Calculated properties

1. Zr2Ir3In2 (R-3m), neutral In vacancy: r²SCAN total magnetic moment change ΔM upon vacancy formation 0.00 μB
2. tetragonal Sr2NiMoO6(001) surface: HSE06, as a correction to r²SCAN+U+rVV10 (remark: from the mean of two faces 1.9 eV apart) IP (HSE06) 5.96 eV, electron affinity (EA) from the HSE06 hybrid functional 2.55 eV
3. Pd2B (palladium boride) (No. 58): GGA-PBEsol mass density 9.98 g cm⁻³, ΔE vs. competing phases -14 meV/atom, N(EF) 0.27 per eV per atom; vs experiment: density = 9.93 g/cm³ (anti-CaCl2 type, calculated from lattice constants, X-ray)
4. Sr-Au compound Sr7Au3 (No. 186): r²SCAN computed Eg 0.00 eV
5. La12HfNi23Rh36 (P-6m2): r²SCAN mass density 9.85 g cm⁻³, ΔE vs. competing phases 36 meV/atom, cohesive energy Ec 5.33 eV atom⁻¹, N(EF) 0.91 per eV per atom
6. 3R-MoS2: HSE06+D3 total magnetic moment per atom 0.00 μB per atom
7. Er-Rh-Ga compound Er3Rh3Ga8 (No. 71): r²SCAN mass density 9.27 g cm⁻³, ΔE vs. competing phases 39 meV/atom, N(EF) 0.51 per eV per atom
8. SrAg2SiS4 (No. 23): G0W0@r²SCAN (with r²SCAN's spin-orbit coupling added) computed smallest direct gap from G0W0 with spin-orbit coupling 2.48 eV, computed energy difference between the lowest direct and fundamental quasiparticle gaps (G₀W₀ including spin–orbit coupling) 0.58 eV